First-principles data

Crystal; Functional; Surface energy [J/m²]
wurtzite boron monophosphide(11-20) surface; r²SCAN+rVV10; 1.95